Relaxed structures from a DFT study of these cases:
- an O dangling bond (backed by one Al and one H) with Cl in place of the O near the interface of amorphous Al2O3 on monolayer WSe2
- an O dangling bond (backed by one Al and one H) near the interface of amorphous Al2O3 on monolayer WSe2

They can include metastable forms and reference structures, such as a clean host or a free molecule. Learned potentials proposed many of the starting structures, and made any amorphous part.

A periodic cell (Al64H7O100Se32W16, net moment 1 μB), relaxed in HSE06+D3(BJ):
219
Lattice="13.1978 0 0 0 11.4296 0 0 0 19.3007" pbc="T T T"
Se 3.938 1.01 1.549
Se 2.281 3.851 1.546
Se 3.945 6.701 1.523
Se 7.258 6.71 1.547
Se 2.285 9.587 1.537
Se 5.595 9.586 1.525
Se 8.905 9.585 1.547
Se 0.659 1.004 1.561
Se 7.254 1.023 1.553
Se 10.554 1.024 1.574
Se 5.596 3.858 1.56
Se 8.891 3.885 1.593
Se 12.192 3.88 1.583
Se 0.627 6.713 1.567
Se 10.541 6.737 1.591
Se 12.19 9.591 1.555
W 2.305 0.053 3.216
W 5.596 0.059 3.196
W 8.89 0.055 3.212
W 12.208 0.06 3.221
W 0.646 2.908 3.221
W 3.936 2.911 3.212
W 7.245 2.916 3.228
W 10.546 2.929 3.237
W 2.307 5.76 3.198
W 5.594 5.773 3.203
W 8.891 5.78 3.242
W 12.18 5.771 3.246
W 0.646 8.634 3.203
W 3.944 8.612 3.17
W 7.239 8.627 3.184
W 10.548 8.643 3.227
Se 3.945 6.723 4.846
Se 2.318 9.559 4.842
Se 5.579 9.572 4.828
Se 8.868 9.575 4.849
Se 0.659 1.006 4.87
Se 3.955 1.005 4.867
Se 7.238 1.002 4.868
Se 10.541 1.003 4.87
Se 2.297 3.867 4.875
Se 5.585 3.871 4.869
Se 8.884 3.867 4.896
Se 12.2 3.863 4.899
Se 0.662 6.725 4.852
Se 7.227 6.742 4.867
Se 10.539 6.746 4.896
Se 12.206 9.589 4.874
H 1.417 7.495 7.06
H 1.673 11.301 7.263
H 9.552 6.226 7.486
O 12.327 0.571 7.707
H 7.428 8.442 7.781
O 6.959 9.29 7.799
O 9.715 10.241 7.789
O 1.476 10.55 7.833
O 1.409 2.151 7.932
O 9.462 5.397 7.952
O 1.342 7.586 8.018
Al 10.627 0.365 8.118
O 6.872 6.073 8.146
O 4.224 7.457 8.126
O 9.101 1.103 8.238
O 6.607 0.38 8.305
O 7.075 3.343 8.335
O 12.023 6.01 8.334
O 4.291 1.893 8.411
O 11.697 3.242 8.362
O 12.148 8.948 8.357
Al 8.03 10.834 8.394
Al 12.977 2.145 8.488
O 4.396 4.686 8.54
Al 5.312 8.891 8.513
O 4.22 10.259 8.614
Al 13.003 10.544 8.622
Al 5.381 3.253 8.726
Al 7.947 4.917 8.833
Al 12.878 7.37 8.757
Al 10.937 4.732 8.853
Al 5.371 6.258 8.905
Al 5.053 0.369 8.998
Al 2.619 1.975 9.103
Al 8.271 2.304 9.133
Al 2.742 7.284 9.074
Al 10.581 9.405 9.073
Al 2.446 10.245 9.381
O 9.323 3.668 9.553
O 11.36 10.987 9.672
O 5.93 7.967 9.834
O 2.32 5.803 9.89
O 9.781 8.164 9.906
O 2.713 0.438 10.03
O 0.728 10.037 10.046
O 8.373 10.428 10.12
O 13.154 1.685 10.247
Al 3.613 4.563 10.213
O 2.891 8.638 10.223
O 2.475 3.145 10.444
O 5.278 3.335 10.538
O 0.125 7.37 10.495
O 7.732 1.674 10.648
O 5.099 0.576 10.738
O 7.599 4.97 10.669
O 10.651 5.466 10.662
O 4.923 5.866 10.652
Al 8.547 8.912 11.145
Al 11.964 0.679 11.188
Al 1.014 5.917 11.15
O 0.066 4.396 11.281
Al 9.241 4.404 11.257
Al 10.705 7.202 11.312
Al 13.186 9.167 11.409
Al 8.565 0.227 11.463
Al 5.756 7.61 11.509
Al 6.148 1.745 11.559
Al 0.91 2.73 11.551
Al 6.02 4.694 11.595
Al 3.517 0.568 11.678
O 10.242 0.882 11.667
O 11.469 8.803 11.733
O 9.088 7.401 11.994
Al 2.999 8.632 12.016
O 6.91 8.873 12.026
O 10.443 3.43 12.173
Al 11.742 4.657 12.208
O 12.639 10.784 12.27
O 3.601 10.318 12.41
O 1.86 0.982 12.537
O 2.013 6.147 12.516
O 9.088 10.042 12.495
O 7.067 0.373 12.562
O 6.604 3.223 12.634
O 6.442 6.307 12.637
O 4.384 7.742 12.628
O 1.319 8.812 12.561
O 12.55 1.792 12.657
O 11.67 6.411 12.677
O 4.306 1.836 12.8
O 4.531 4.712 13.012
O 1.787 3.414 13.1
O 8.734 5.051 13.115
Al 10.843 9.956 13.093
Al 10.594 1.875 13.238
Al 8.097 6.691 13.166
Al 0.321 0.477 13.521
Al 7.362 9.601 13.612
Al 2.61 5.053 13.749
O 8.735 2.15 13.77
Al 4.998 6.401 13.794
Al 2.724 1.921 13.908
Al 5.197 3.158 13.9
Al 7.944 3.706 13.867
O 12.238 4.222 13.854
O 10.814 0.034 14.064
Al 7.522 0.949 14.144
Al 3.954 10.342 14.136
Al 11.815 7.019 14.303
O 7.898 7.985 14.349
Al 1.189 8.924 14.299
O 10.986 8.642 14.387
Al 0.489 3.487 14.456
O 5.587 9.917 14.608
O 0.507 10.497 14.711
O 6.567 4.261 14.835
O 3.579 6.14 14.83
O 2.893 9.059 14.835
O 7.932 10.818 14.789
O 3.341 0.418 14.858
O 0.963 1.796 14.873
O 6.149 1.758 14.909
O 3.681 3.164 14.945
O 0.22 7.598 14.944
O 10.986 2.273 14.99
O 1.415 4.859 15.086
Al 11.231 4.009 15.345
O 5.863 6.896 15.434
O 11.113 5.899 15.486
Al 10.659 0.612 15.749
O 9.439 4.133 15.944
Al 7.582 7.595 16.086
Al 10.581 8.905 16.13
O 12.824 3.557 16.256
Al 4.419 6.393 16.334
O 8.964 1.163 16.399
Al 5.782 10.111 16.383
Al 6.644 4.667 16.529
O 9.423 7.664 16.525
Al 0.224 10.539 16.532
Al 8.25 10.877 16.534
Al 3.217 0.489 16.625
O 12.254 0.459 16.556
Al 3.048 8.926 16.647
O 9.933 10.433 16.551
Al 6.084 1.723 16.676
Al 3.665 3.467 16.701
Al 9.676 5.889 16.683
Al 0.904 4.756 16.779
Al 0.195 7.757 16.764
O 7.185 9.174 16.819
Al 0.245 1.806 16.853
O 7.787 5.94 16.875
O 12.169 9.023 16.894
O 4.085 10.354 16.944
Al 8.944 2.784 17.02
O 4.891 4.772 16.982
O 1.362 9.113 16.991
O 6.606 0.113 17.073
O 1.531 0.428 17.091
O 4.344 1.835 17.142
O 7.135 3.066 17.229
O 3.786 7.582 17.345
O 2.142 3.703 17.404
O 0.367 6.232 17.487
O 10.51 5.476 18.176
H 11.444 5.71 18.163
O 10.033 2.846 18.348
O 13.012 2.216 18.511
H 12.058 2.361 18.524
H 10.32 3.776 18.461

A periodic cell (Al64ClH7O99Se32W16), relaxed in r2SCAN+rVV10:
219
Lattice="13.1978 0 0 0 11.4296 0 0 0 19.3007" pbc="T T T"
Se 0.025 1.588 1.603
Se 3.373 1.583 1.588
Se 6.656 1.579 1.591
Se 5.001 4.428 1.584
Se 8.31 4.428 1.602
Se 11.608 4.427 1.641
Se 1.698 4.452 1.617
Se 0.038 7.279 1.583
Se 3.345 7.277 1.562
Se 6.653 7.28 1.576
Se 9.945 7.288 1.602
Se 1.696 10.159 1.556
Se 5.012 10.156 1.562
Se 8.3 10.152 1.59
Se 11.586 10.156 1.581
Se 9.948 1.555 1.673
W 1.705 0.647 3.229
W 4.997 6.338 3.243
W 0.039 9.195 3.226
W 3.363 9.192 3.211
W 6.645 9.19 3.241
W 5.005 0.623 3.254
W 8.279 0.615 3.282
W 11.617 0.61 3.285
W 0.059 3.488 3.285
W 3.354 3.485 3.263
W 6.651 3.48 3.261
W 9.951 3.49 3.297
W 1.701 6.348 3.257
W 8.293 6.334 3.264
W 11.594 6.338 3.276
W 9.947 9.199 3.261
Se 1.709 10.155 4.84
Se 0.074 1.581 4.926
Se 3.35 1.573 4.921
Se 6.634 1.581 4.94
Se 9.952 1.565 4.95
Se 1.714 4.447 4.947
Se 5.001 4.44 4.926
Se 8.282 4.435 4.94
Se 0.048 7.307 4.912
Se 3.353 7.309 4.9
Se 6.636 7.291 4.914
Se 9.937 7.295 4.936
Se 4.993 10.139 4.907
Se 8.282 10.138 4.918
Se 11.609 10.127 4.921
Se 11.606 4.439 4.962
H 1.601 7.662 7.042
H 2.064 10.555 7.119
H 9.73 6.038 7.403
O 12.546 0.325 7.696
H 7.622 8.214 7.771
O 7.15 9.065 7.828
O 9.901 10.03 7.78
O 1.59 1.985 7.886
O 9.639 5.22 7.899
O 1.511 7.313 7.938
O 1.743 10.166 7.94
Al 10.83 0.153 8.11
O 7.041 5.914 8.11
O 4.429 7.245 8.118
O 9.302 0.898 8.237
O 6.794 0.179 8.268
O 11.838 2.994 8.312
O 7.269 3.159 8.28
O 12.208 5.766 8.324
O 12.346 8.747 8.343
O 4.478 1.658 8.364
Al 13.162 1.934 8.428
Al 8.217 10.627 8.365
O 4.591 4.464 8.474
Al 5.525 8.653 8.552
Al 0.042 10.322 8.624
Al 5.571 3.024 8.663
Al 13.054 7.151 8.69
O 4.428 10.001 8.736
Al 11.09 4.503 8.797
Al 8.118 4.749 8.775
Al 5.549 6.04 8.913
Al 5.247 0.146 8.99
Al 2.799 1.721 9.038
Al 2.913 7.027 8.983
Al 8.466 2.124 9.088
Al 10.772 9.196 9.059
O 9.504 3.507 9.509
Al 2.671 9.961 9.538
O 11.537 10.788 9.673
O 2.433 5.528 9.763
O 6.118 7.724 9.892
O 9.926 7.978 9.89
O 2.891 0.228 10.02
Al 3.765 4.321 10.108
O 0.908 9.859 10.104
O 8.527 10.264 10.118
O 0.127 1.491 10.206
O 3.009 8.261 10.271
O 2.653 2.91 10.386
O 0.279 7.168 10.448
O 5.474 3.137 10.487
O 7.925 1.535 10.623
O 7.75 4.808 10.624
O 4.991 5.632 10.631
O 5.297 0.427 10.714
O 10.812 5.297 10.652
Al 1.15 5.698 11.015
Al 12.115 0.505 11.141
Al 9.389 4.237 11.216
Al 8.705 8.767 11.153
O 0.236 4.202 11.259
Al 10.858 7.043 11.287
Al 8.721 0.074 11.449
Al 0.139 8.982 11.418
Al 6.32 1.624 11.506
Al 1.12 2.509 11.483
Al 6.159 4.55 11.561
Al 5.906 7.541 11.592
Al 3.718 0.377 11.657
O 10.409 0.703 11.674
O 11.614 8.649 11.696
O 9.261 7.272 12.021
Al 2.954 7.825 12.043
O 10.585 3.248 12.132
Al 11.875 4.503 12.143
O 7.073 8.774 12.063
O 2.281 6.105 12.336
O 12.777 10.618 12.267
O 3.771 10.184 12.36
O 7.228 0.256 12.549
O 2.004 0.873 12.49
O 9.251 9.907 12.51
O 12.711 1.638 12.631
O 6.77 3.085 12.598
O 6.608 6.162 12.629
O 11.879 6.269 12.636
O 1.436 8.603 12.592
O 4.557 7.563 12.73
O 4.47 1.727 12.774
O 2 3.311 13.011
O 4.688 4.566 13.045
O 8.928 4.91 13.084
Al 11.015 9.85 13.067
Al 10.775 1.721 13.238
Al 8.262 6.544 13.177
Al 0.483 0.315 13.45
Al 2.847 4.933 13.679
Al 7.52 9.478 13.661
O 8.909 2.011 13.821
Al 8.106 3.563 13.798
O 12.36 4.053 13.786
Al 2.934 1.776 13.858
Al 5.358 3.018 13.907
Al 5.244 6.234 13.931
Al 4.131 10.147 14.042
Al 7.646 0.831 14.131
O 11.002 11.34 14.098
Al 12.021 6.926 14.249
Al 0.668 3.4 14.291
Al 1.363 8.845 14.317
O 8.018 7.829 14.382
O 11.173 8.535 14.356
O 5.771 9.76 14.615
O 0.633 10.403 14.71
O 3.534 0.268 14.799
O 1.139 1.714 14.8
O 6.764 4.144 14.771
O 3.722 6.035 14.808
O 8.11 10.731 14.817
O 6.28 1.648 14.908
O 1.472 4.841 14.873
O 3.052 8.942 14.855
O 11.205 2.144 15.001
O 3.783 3.04 14.974
O 0.397 7.508 14.962
Al 11.441 3.888 15.314
O 11.331 5.8 15.423
O 6.055 6.554 15.59
Al 10.842 0.517 15.79
O 9.707 4.056 15.941
Al 7.73 7.469 16.141
Al 10.758 8.834 16.087
O 13.072 3.464 16.244
Al 6.803 4.721 16.426
Al 5.956 10.007 16.398
O 9.209 1.089 16.525
Al 0.525 1.666 16.541
Al 4.223 6.015 16.518
O 9.639 7.583 16.511
Al 3.425 0.345 16.566
Al 1.117 4.842 16.619
Al 9.894 5.821 16.572
O 10.115 10.347 16.551
Al 0.392 10.415 16.556
Al 8.428 10.81 16.573
O 12.447 0.426 16.673
Al 6.243 1.681 16.692
Al 3.241 8.801 16.659
Al 3.826 3.413 16.755
Al 0.325 7.693 16.776
O 7.37 9.077 16.839
O 1.714 0.222 16.938
O 8.083 5.824 16.897
O 12.335 8.989 16.878
Al 9.094 2.756 16.996
O 5.181 4.534 17.033
O 1.538 8.975 17.017
O 4.271 10.241 16.958
O 6.773 0.048 17.059
O 4.472 1.74 17.143
O 2.825 4.848 17.069
O 7.336 3.021 17.151
O 0.276 6.124 17.442
O 4.012 7.485 17.352
H 11.877 5.683 17.952
O 10.903 5.488 18.081
Cl 1.661 2.655 18.227
O 10.218 3.092 18.29
H 10.768 4.508 18.347
H 10.345 2.474 19.016

A periodic cell (Al64ClH7O99Se32W16), relaxed in r2SCAN+rVV10:
219
Lattice="13.1978 0 0 0 11.4296 0 0 0 19.3007" pbc="T T T"
Se 3.779 6.434 1.635
Se 2.125 9.317 1.648
Se 5.434 9.33 1.635
Se 0.505 0.732 1.725
Se 3.782 0.755 1.669
Se 7.094 0.769 1.681
Se 10.394 0.782 1.722
Se 2.117 3.591 1.676
Se 5.435 3.593 1.685
Se 8.72 3.62 1.742
Se 0.457 6.449 1.681
Se 7.093 6.45 1.662
Se 10.374 6.474 1.725
Se 8.741 9.34 1.659
Se 12.03 9.338 1.671
Se 11.997 3.65 1.785
W 3.774 2.656 3.35
W 2.135 5.502 3.327
W 5.429 5.512 3.328
W 3.788 8.344 3.289
W 0.48 8.363 3.326
W 7.077 8.37 3.304
W 10.382 8.393 3.345
W 2.159 11.21 3.345
W 5.436 11.228 3.328
W 0.49 2.663 3.373
W 7.076 2.657 3.378
W 10.367 2.679 3.414
W 8.718 5.526 3.382
W 12.023 5.538 3.404
W 8.728 11.23 3.352
W 12.05 11.223 3.366
Se 0.521 0.744 5.001
Se 3.797 0.745 5.012
Se 7.072 0.738 5.018
Se 10.387 0.741 5.03
Se 2.141 3.622 5.027
Se 5.416 3.619 5.021
Se 0.505 6.468 5.013
Se 3.78 6.459 4.98
Se 7.054 6.492 5.002
Se 10.368 6.511 5.034
Se 2.161 9.279 4.967
Se 5.414 9.306 4.963
Se 8.707 9.309 4.98
Se 12.044 9.319 5.012
Se 8.706 3.625 5.068
Se 12.042 3.623 5.069
H 1.51 8.125 7.101
H 1.765 11.197 7.117
H 9.588 6.295 7.454
O 12.388 0.625 7.671
H 7.504 8.538 7.718
O 9.749 10.281 7.741
O 7.017 9.379 7.78
O 1.529 10.562 7.807
O 1.445 2.238 7.885
O 9.503 5.476 7.947
Al 10.664 0.419 7.976
O 1.395 7.692 7.962
O 6.919 6.149 8.135
O 4.277 7.526 8.083
O 9.141 1.147 8.208
O 6.667 0.482 8.312
O 11.711 3.274 8.348
O 7.11 3.412 8.288
O 12.086 6.045 8.316
O 12.194 9.006 8.327
O 4.326 1.95 8.366
Al 13.016 2.201 8.436
Al 8.078 10.902 8.351
O 4.434 4.756 8.495
Al 5.368 8.954 8.461
O 4.268 10.319 8.579
Al 13.049 10.605 8.589
Al 5.413 3.315 8.656
Al 12.934 7.428 8.684
Al 10.974 4.78 8.809
Al 7.987 4.975 8.797
Al 5.407 6.326 8.869
Al 5.093 0.431 8.957
Al 2.655 2.027 9.046
Al 2.785 7.353 9.006
Al 10.62 9.466 9.031
Al 8.289 2.348 9.078
Al 2.499 10.295 9.353
O 9.35 3.712 9.507
O 11.4 11.048 9.62
O 2.34 5.866 9.807
O 5.975 8.041 9.808
O 9.806 8.214 9.849
O 2.75 0.498 9.991
O 0.778 10.107 10.018
Al 3.635 4.631 10.15
O 8.407 10.487 10.086
O 0.009 1.737 10.2
O 2.943 8.683 10.192
O 2.516 3.203 10.395
O 0.167 7.44 10.44
O 5.326 3.39 10.49
O 7.773 1.755 10.626
O 7.639 5.03 10.647
O 10.687 5.508 10.624
O 4.948 5.931 10.622
O 5.138 0.626 10.701
Al 11.991 0.725 11.108
Al 1.052 5.989 11.084
Al 8.571 8.964 11.095
Al 9.276 4.433 11.201
O 0.113 4.46 11.219
Al 10.74 7.26 11.242
Al 8.593 0.29 11.416
Al 0.029 9.207 11.352
Al 6.171 1.82 11.506
Al 0.955 2.797 11.474
Al 5.798 7.68 11.484
Al 3.561 0.608 11.635
O 10.275 0.926 11.629
Al 6.051 4.759 11.551
O 11.498 8.863 11.665
O 9.133 7.459 11.956
Al 3.037 8.657 11.98
O 6.951 8.934 12.014
O 10.478 3.471 12.127
Al 11.772 4.722 12.121
O 12.668 10.832 12.218
O 2.084 6.233 12.439
O 3.649 10.358 12.376
O 7.095 0.43 12.527
O 1.915 1.021 12.507
O 1.356 8.869 12.525
O 9.117 10.093 12.471
O 12.592 1.842 12.61
O 6.639 3.29 12.604
O 6.495 6.367 12.617
O 11.74 6.481 12.602
O 4.437 7.803 12.625
O 4.356 1.9 12.76
O 1.851 3.48 13.034
O 4.571 4.781 12.995
Al 10.888 10.016 13.03
O 8.804 5.112 13.114
Al 8.157 6.751 13.142
Al 10.644 1.917 13.188
Al 0.365 0.509 13.436
Al 7.448 9.675 13.585
Al 2.687 5.141 13.686
O 8.773 2.208 13.774
Al 7.973 3.763 13.811
O 12.28 4.285 13.764
Al 5.068 6.478 13.788
Al 2.789 1.976 13.861
Al 5.237 3.224 13.877
O 10.855 0.087 14.02
Al 7.536 1.012 14.103
Al 4.019 10.387 14.101
Al 11.888 7.088 14.227
Al 0.551 3.59 14.349
O 7.975 8.048 14.338
O 11.044 8.7 14.332
Al 1.248 8.986 14.263
O 5.653 9.973 14.598
O 0.555 10.559 14.67
O 3.408 0.476 14.823
O 1.011 1.881 14.811
O 6.622 4.333 14.812
O 3.639 6.21 14.815
O 2.947 9.118 14.821
O 7.994 10.909 14.782
O 6.183 1.829 14.898
O 11.044 2.325 14.941
O 3.721 3.224 14.922
O 0.281 7.657 14.914
O 1.45 4.971 14.998
Al 11.289 4.062 15.253
O 11.161 5.961 15.395
O 5.927 6.968 15.446
Al 10.706 0.66 15.703
O 9.547 4.191 15.964
O 12.889 3.629 16.148
Al 7.643 7.667 16.074
Al 10.643 8.969 16.073
Al 4.466 6.454 16.332
Al 5.843 10.172 16.377
O 12.308 0.519 16.5
O 9.083 1.234 16.477
Al 6.704 4.741 16.507
O 9.511 7.721 16.521
O 9.993 10.488 16.494
Al 0.273 10.582 16.503
Al 8.314 10.948 16.537
Al 3.288 0.545 16.596
Al 0.328 1.843 16.586
Al 9.744 5.956 16.565
Al 3.101 8.987 16.64
Al 6.134 1.794 16.673
Al 3.732 3.544 16.681
Al 0.951 4.847 16.697
Al 0.235 7.824 16.736
O 7.886 5.991 16.835
O 12.222 9.101 16.846
O 7.262 9.245 16.808
O 4.145 10.413 16.933
O 1.584 0.484 16.997
Al 8.999 2.866 17.032
O 4.966 4.835 16.964
O 1.41 9.164 16.977
O 6.668 0.186 17.055
O 4.392 1.905 17.127
O 7.206 3.139 17.211
O 3.81 7.629 17.344
O 2.221 3.876 17.352
O 0.262 6.264 17.428
H 11.716 5.745 17.995
O 10.752 5.533 18.058
H 10.599 4.543 18.335
O 10.043 3.15 18.399
Cl 13.063 2.442 18.635
H 10.803 2.576 18.585

A periodic cell (Al64ClH7O99Se32W16), relaxed in HSE06+D3(BJ):
219
Lattice="13.1978 0 0 0 11.4296 0 0 0 19.3007" pbc="T T T"
Se 3.769 0.662 1.722
Se 7.076 0.672 1.741
Se 2.107 3.499 1.724
Se 5.421 3.498 1.741
Se 3.765 6.342 1.691
Se 0.442 6.353 1.728
Se 7.075 6.355 1.718
Se 2.11 9.223 1.701
Se 5.417 9.236 1.698
Se 8.72 9.245 1.716
Se 12.012 9.243 1.718
Se 0.483 0.645 1.76
Se 10.372 0.686 1.771
Se 8.701 3.519 1.79
Se 11.981 3.549 1.822
Se 10.356 6.374 1.771
W 3.769 8.251 3.335
W 0.474 2.569 3.402
W 3.757 2.562 3.389
W 7.061 2.56 3.421
W 10.352 2.583 3.446
W 2.118 5.41 3.363
W 5.412 5.418 3.371
W 8.701 5.427 3.417
W 12.009 5.439 3.433
W 0.462 8.268 3.361
W 7.061 8.273 3.351
W 10.365 8.296 3.379
W 2.137 11.12 3.376
W 5.418 11.133 3.374
W 8.711 11.133 3.397
W 12.033 11.13 3.397
Se 7.056 0.641 5.047
Se 10.375 0.649 5.049
Se 0.502 0.652 5.016
Se 3.774 0.652 5.035
Se 2.122 3.529 5.046
Se 5.397 3.525 5.047
Se 0.487 6.373 5.034
Se 3.761 6.364 5.008
Se 7.04 6.392 5.028
Se 10.354 6.413 5.048
Se 2.136 9.191 4.989
Se 5.396 9.209 4.995
Se 8.697 9.21 5.011
Se 12.026 9.223 5.028
Se 8.693 3.53 5.09
Se 12.027 3.527 5.082
H 1.506 8.146 7.107
H 1.755 11.196 7.11
H 9.576 6.304 7.459
O 12.379 0.661 7.685
H 7.493 8.578 7.726
O 7.005 9.411 7.8
O 9.744 10.298 7.754
O 1.522 10.582 7.813
O 1.437 2.261 7.899
Al 10.659 0.429 7.976
O 9.494 5.495 7.962
O 1.388 7.705 7.96
O 4.269 7.542 8.079
O 9.146 1.169 8.208
O 6.913 6.161 8.152
O 6.67 0.509 8.329
O 7.113 3.429 8.293
O 12.063 6.101 8.324
O 12.197 9.044 8.338
O 4.327 1.972 8.364
Al 13.011 2.235 8.448
O 11.733 3.331 8.363
Al 8.078 10.93 8.366
O 4.433 4.769 8.49
Al 5.354 8.973 8.459
O 4.267 10.345 8.577
Al 13.046 10.642 8.601
Al 5.417 3.334 8.657
Al 12.932 7.465 8.691
Al 10.976 4.821 8.816
Al 7.982 4.99 8.809
Al 5.4 6.344 8.872
Al 5.091 0.455 8.958
Al 2.657 2.054 9.043
Al 2.78 7.378 9.004
Al 10.624 9.498 9.043
Al 8.295 2.369 9.078
Al 2.498 10.326 9.349
O 9.349 3.734 9.515
O 11.401 11.077 9.624
O 2.34 5.893 9.803
O 5.947 8.056 9.804
O 9.825 8.244 9.864
O 2.759 0.525 9.984
O 0.781 10.144 10.022
Al 3.631 4.656 10.136
O 8.43 10.509 10.091
O 0.007 1.766 10.205
O 2.94 8.715 10.18
O 2.518 3.231 10.387
O 0.176 7.466 10.442
O 5.335 3.401 10.481
O 7.787 1.769 10.621
O 7.641 5.045 10.65
O 10.69 5.533 10.63
O 4.941 5.935 10.613
O 5.14 0.649 10.699
Al 11.998 0.754 11.115
Al 1.058 6.011 11.083
Al 8.602 8.992 11.103
O 0.116 4.485 11.219
Al 9.28 4.463 11.203
Al 10.753 7.285 11.248
Al 0.038 9.235 11.348
Al 8.609 0.315 11.413
Al 6.184 1.84 11.485
Al 0.958 2.824 11.469
Al 6.047 4.774 11.537
Al 5.809 7.713 11.478
Al 3.565 0.641 11.627
O 10.285 0.957 11.63
O 11.514 8.887 11.672
O 9.148 7.483 11.958
Al 3.048 8.7 11.965
O 6.974 8.957 11.994
O 10.479 3.503 12.133
Al 11.777 4.745 12.121
O 12.671 10.859 12.216
O 2.09 6.236 12.432
O 3.653 10.391 12.36
O 7.107 0.446 12.51
O 1.916 1.05 12.493
O 1.369 8.892 12.511
O 9.134 10.122 12.47
O 12.598 1.867 12.606
O 6.638 3.3 12.584
O 6.492 6.396 12.594
O 11.749 6.502 12.599
O 4.44 7.832 12.6
O 4.352 1.925 12.747
O 1.853 3.498 13.024
O 4.582 4.798 12.976
Al 10.906 10.049 13.026
O 8.79 5.137 13.098
Al 8.148 6.777 13.121
Al 10.65 1.946 13.183
Al 0.374 0.54 13.426
Al 7.459 9.709 13.563
Al 2.69 5.151 13.674
Al 2.791 2.002 13.841
O 8.773 2.235 13.764
Al 7.965 3.781 13.778
O 12.289 4.305 13.761
Al 5.064 6.492 13.756
Al 5.237 3.241 13.853
O 10.866 0.118 14.01
Al 7.536 1.042 14.079
Al 4.026 10.422 14.081
Al 11.892 7.12 14.215
Al 1.259 9.015 14.246
Al 0.557 3.605 14.34
O 7.972 8.077 14.311
O 11.057 8.731 14.322
O 5.661 10.013 14.562
O 0.567 10.586 14.647
O 3.414 0.505 14.798
O 1.018 1.903 14.799
O 6.624 4.348 14.781
O 3.645 6.227 14.788
O 2.958 9.149 14.791
O 7.997 10.945 14.763
O 6.186 1.854 14.871
O 11.048 2.352 14.931
O 3.724 3.25 14.897
O 0.287 7.689 14.888
O 1.458 4.983 14.985
Al 11.301 4.086 15.245
O 11.17 5.989 15.377
O 5.934 6.98 15.409
Al 10.718 0.689 15.69
O 9.573 4.221 15.962
Al 7.649 7.698 16.041
O 12.9 3.645 16.145
Al 10.655 8.999 16.057
Al 4.478 6.478 16.298
Al 5.861 10.214 16.333
O 12.322 0.54 16.478
O 9.106 1.263 16.478
Al 6.712 4.772 16.465
Al 9.75 5.988 16.536
O 9.517 7.751 16.489
O 10 10.516 16.473
Al 0.289 10.608 16.473
Al 8.326 10.986 16.511
Al 3.299 0.574 16.564
Al 6.144 1.827 16.641
Al 0.338 1.862 16.579
Al 3.117 9.017 16.604
Al 3.74 3.572 16.653
Al 0.962 4.868 16.681
Al 0.247 7.85 16.706
O 7.893 6.022 16.79
O 12.236 9.126 16.826
O 7.265 9.276 16.773
O 4.977 4.861 16.931
O 1.425 9.187 16.937
O 4.162 10.443 16.892
O 6.682 0.222 17.025
O 1.599 0.504 16.971
Al 9.012 2.9 17.021
O 4.402 1.933 17.095
O 7.216 3.171 17.175
O 2.237 3.907 17.334
O 3.826 7.66 17.299
O 0.28 6.293 17.397
O 10.748 5.588 18.047
H 11.708 5.787 17.976
H 10.587 4.612 18.327
O 10.03 3.203 18.403
Cl 13.089 2.421 18.64
H 10.786 2.636 18.599
